Simulation summary

trigonal NaCrSe2 (P-3m1), neutral Na monovacancy, 36-atom cell by r2SCAN meta-GGA → net spin moment of the cell 26.05 μB, largest spin moment on one atom 3.087 μB
tetragonal ScRhGa5 (P4/mmm), neutral Ga monovacancy (12-fold site), 28-atom cell, from the pure elements by PET-MAD-S 1.6 (machine-learned potential) → defect formation energy 1.1 eV
monoclinic ordered Ta2Mo0.5W0.5O6 (C2/m) by GGA-PBEsol → net moment 0.1 μB per atom
trigonal Pb6S3Se2Te (P-3m1), neutral Se-on-S antisite (site 2 of 2), 36-atom cell, from the pure elements by HSE06 hybrid DFT → defect formation energy -0.1 eV
monoclinic MnCo2Se6 (C2/m) by DFT-LDA → density of states within about 0.2 eV of the Fermi level 0.480 states/eV per atom, spin polarisation near the Fermi level -4.13 %, largest spin moment on one atom 2.990 μB
(010)-oriented monoclinic In2AlAs2Sb surface (Cm), 4.3 Å film by HSE06 hybrid DFT → electron affinity 3.4 eV
CaCoF4 (I41/a), (101) surface, 9.4 Å film by GGA-PBEsol → largest spin moment on one atom 2.589 μB
tetragonal Ta2NbSb (P42/mmc), neutral Ta-on-Nb antisite, 32-atom cell, from the pure elements by r2SCAN+rVV10+SOC → defect formation energy 0.3 eV
tetragonal Ag15InSn4 (P4/mmm), neutral Sn monovacancy (site 1 of 2), 40-atom cell, from the pure elements by r2SCAN meta-GGA → defect formation energy 0.5 eV
Rh2Ni3, (0001)-oriented slab, about 10 Å thick ({111} on the underlying cubic axes) by GGA-PBEsol → lattice constant a 2.587 Å, mean distance to the nearest neighbour 2.544 Å, height between the outermost atoms 8.287 Å
monoclinic K2YSbTe4 (P2/m), Br-for-Te substitution (next to 2 Sb and 1 Y), 1 in 16 by r2SCAN meta-GGA → lattice constant a 7.827 Å, lattice constant b 4.567 Å, lattice constant c 8.489 Å, mean distance from the doped site to its 3 nearest neighbours 3.145 Å, change in volume per atom 0.674 %
monoclinic TiCr2Te6 (C2/m) by rVV10 → energy of formation -0.3 eV per atom
Ga3TeSeS (Cm), sheet, 1 layer by rVV10 → hole mass (harmonic mean over directions) 0.221 m_e
GdP5 (P21/m), (001) surface, 5.2 Å film by PBEsol+SOC (remark: doubtful: the cells may differ in a second way, such as a distortion that only some of them made, so their differences needn't come from the stated change) → work function 4.8 eV
cubic MgNi2Sb (Fm-3m), Mn-for-Ni substitution, 1 in 16 by GGA-PBEsol → substitution energy 0.9 eV
hexagonal Ti2Pt3Pd3 (P63/mmc), neutral Pd-on-Ti antisite (site 1 of 2), 48-atom cell by HSE06 hybrid DFT → density of states within about 0.4 eV of the Fermi level 0.304 states/eV per atom
(100)-oriented tetragonal SrCuNiP2 surface (I-4m2), 6.0 Å film by rMS-RPBEl (remark: doubtful: it includes the strain energy of another functional's geometry) → surface energy 0.9 J/m²
monoclinic Nb2As3 (C2/m) by r2SCAN meta-GGA → density 7.019 g/cm³, mean distance to the nearest neighbour 2.570 Å, lattice constant a 13.91 Å, lattice constant b 3.376 Å, lattice constant c 10.08 Å, β of the conventional cell 124.8 °
monoclinic Ge2Si9C (Cm), neutral Si monovacancy (site 5 of 5), 36-atom cell by r2SCAN meta-GGA → mean outward shift of the defect site's first shell of neighbours -0.233 Å, largest shift of a host atom 0.306 Å
orthorhombic In3AsS2 (Immm) by PET-MAD-S 1.6 (machine-learned potential) → shear modulus (Hill average) 30.38 GPa, Young's modulus (Hill average) 77.04 GPa, Poisson's ratio (Hill average) 0.268, longitudinal speed of sound in a polycrystal 4.024 km/s, transverse speed of sound in a polycrystal 2.265 km/s, elastic Debye temperature 265.4 K
(100)-oriented tetragonal LaRuAsO surface (P4/nmm), 8.2 Å film by r2SCAN meta-GGA → mean distance to the nearest neighbour 2.344 Å, distance between the film's outermost nuclei 6.262 Å, shortest distance between two atoms 2.290 Å
Cd6S2Se3Te (P3m1), neutral Se interstitial, 48-atom cell, from the pure elements by MACE-MPA-0+D3(BJ) (machine-learned potential) → defect formation energy 1.1 eV
Ti2TaSb (P42/mmc), neutral Sb vacancy, 32-atom cell by rev-vdW-DF2 → density of states within about 0.4 eV of the Fermi level 1.379 states/eV per atom
Ba2Al (P-62m) by optB88-vdW → density of states within about 0.4 eV of the Fermi level 1.134 states/eV per atom, elastic constant C11 23.05 GPa, elastic constant C12 24.63 GPa, elastic constant C13 15.04 GPa, elastic constant C33 30.91 GPa, elastic constant C44 13.36 GPa
monoclinic Ba3Pd7In2 (C2/m) by GGA-PBEsol (remark: doubtful: it relaxed to a cell whose proportions differ from the given one's by over 8%; without LO-TO splitting) → top optical phonon 209 cm⁻¹
orthorhombic NbW2MoS8 (Imm2) by r2SCAN+SOC → density of states within about 0.4 eV of the Fermi level 0.272 states/eV per atom
monoclinic TaTe3 (P21/m) by rVV10 (remark: without LO-TO splitting) → top optical phonon 187 cm⁻¹
layered perovskite Sr2RuO4 (I4/mmm) by r2SCAN+rVV10 → density of states within about 0.4 eV of the Fermi level 0.455 states/eV per atom
tetragonal PdNi2Si3 (P4mm), Sn-for-Si substitution (site 1 of 6), 1 in 24 by r2SCAN meta-GGA → density of states within about 0.4 eV of the Fermi level 0.291 states/eV per atom
tetragonal HfIrGa5 (P4/mmm), Ge-for-Ga substitution (12-fold site), 5% Ge by rVV10 → density of states within about 0.4 eV of the Fermi level 0.369 states/eV per atom
(0001)-oriented hexagonal Co3Pd surface (P63/mmc), 8.2 Å film by HISS (remark: doubtful: the result may owe much to the strain of another method's geometry) → work function 4.2 eV
tetragonal TiPtO4 (I41md), P-for-O substitution (next to 2 Pt and 1 Ti), 1 in 24 by r2SCAN+D3(BJ)-ATM → substitution energy 3.7 eV